Computed values

1. TiTa6W (No. 200): r2SCAN+SOC DOS within ~0.4 eV of E_F 0.924 states/eV per atom
2. HfFeP (No. 62), S dopant on a P site, 1-in-8 replacement: r2SCAN+SOC DOS within ~0.4 eV of E_F 0.608 states/eV per atom
3. Fe3CoNi12 (No. 38): HSE06 (remark: doubtful: the run may have ended in a false, metastable or unconverged electronic or spin state) DOS within ~0.4 eV of E_F 0.230 states/eV per atom, spin polarization P close to the Fermi level -4.21 %
4. Hf2TaS5Te (No. 156), neutral Hf self-interstitial, simulation box of 36 atoms: r2SCAN DOS within ~0.4 eV of E_F 0.278 states/eV per atom
5. L12 Pt3Ag, Li dopant on a Pt site, x_Li = 16.7%: r2SCAN+D3(BJ) DOS within ~0.4 eV of E_F 0.570 states/eV per atom
6. HfTi2V2N5 (No. 139), W dopant on a Hf site, 1-in-5 replacement: PBEsol (remark: doubtful: the cells may differ in a second way, such as a distortion that only some of them made, so their differences needn't come from the stated change) DOS within ~0.4 eV of E_F 0.494 states/eV per atom
7. TaMo2WSe8 (No. 25): r2SCAN+D3(BJ) DOS within ~0.4 eV of E_F 0.299 states/eV per atom, enthalpy of mixing ΔH_mix from the Pmm2 end members TaW3Se8 and TaMo3Se8 -1.196 meV atom⁻¹
8. La2NiAgZn (No. 11), Li dopant on an Ag site, x_Li = 12.5%: HISS DOS within ~0.4 eV of E_F 0.595 states/eV per atom
9. Ag3In7Sn2 (No. 156), neutral H at an interstitial site, simulation box of 36 atoms: LDA DOS within ~0.4 eV of E_F 0.388 states/eV per atom
10. Hf6N2O (No. 162), P dopant on a N site, 1-in-6 replacement: vdW-DF3-opt1 DOS within ~0.4 eV of E_F 0.635 states/eV per atom
11. Ni5O8 (No. 12), neutral Ni vacancy (site 1 of 3), simulation box of 26 atoms: PBEsol (remark: not the ground state; doubtful: the moment doesn't fit the electron count, so bands are partly filled on this k-mesh) DOS within ~0.4 eV of E_F 0.668 states/eV per atom, spin polarization P close to the Fermi level -18.75 %, net spin magnetic moment per cell 6.253 Bohr magnetons, largest on-site spin moment 0.935 Bohr magnetons
12. La5GaSe4 (No. 87): r2SCAN DOS within ~0.4 eV of E_F 0.453 states/eV per atom
13. BaY2S3 (No. 164), Br dopant on a S site (next to 3 Ba and 3 Y), x_Br = 8.33%: BEEF-vdW DOS within ~0.4 eV of E_F 0.409 states/eV per atom
14. NbRu2Ni (P4/mmm), Hf substituting for Nb, 1 in 8: r2SCAN+SOC DOS within ~0.4 eV of E_F 0.801 states/eV per atom
15. ordered Hf0.5Zr0.5Ag (No. 99), Nb dopant on a Zr site, x_Nb = 25%: WC DOS within ~0.4 eV of E_F 0.551 states/eV per atom
16. V2MnSi6 (No. 21): OFR2 DOS within ~0.4 eV of E_F 0.356 states/eV per atom, spin polarization P close to the Fermi level -29.26 %, largest on-site spin moment 0.690 Bohr magnetons
17. WV2O6 (P42/mnm), Ta substituting for V, 1 in 8: PBEsol DOS within ~0.4 eV of E_F 0.477 states/eV per atom, spin polarization P close to the Fermi level 31.32 %, net spin magnetic moment per cell 6.915 Bohr magnetons, largest on-site spin moment 1.265 Bohr magnetons
18. β-Ta2N: r2SCAN+SOC DOS within ~0.4 eV of E_F 0.355 states/eV per atom
19. MoPt2Si3 (No. 26): BEEF-vdW DOS within ~0.4 eV of E_F 0.238 states/eV per atom
20. Pt2Se3 (No. 12), neutral Se vacancy (site 2 of 3), simulation box of 30 atoms: LDA DOS within ~0.4 eV of E_F 0.370 states/eV per atom
21. Ta4VRe6Si (No. 38): PBEsol DOS within ~0.4 eV of E_F 0.442 states/eV per atom, enthalpy of mixing ΔH_mix from the Cmmm end members V5Re6Si and Ta5Re6Si 25.94 meV atom⁻¹
22. LaZn2GaGe (No. 67), Sb dopant on a Ge site, 1-in-6 replacement: HSEsol DOS within ~0.4 eV of E_F 0.231 states/eV per atom
23. Ba2ZnIn3Ga4 (No. 115): r2SCAN DOS within ~0.4 eV of E_F 0.307 states/eV per atom
24. Sc2Pt4Zn3 (No. 12): WC DOS within ~0.4 eV of E_F 0.336 states/eV per atom